Computed values

Within LDA (VWN), a sheet of TaS2 (two layers, turned 180°, S over a hollow) is found to have a density of states N(E) averaged over approximately E_F ± 0.2 eV of 0.746 states/eV per atom.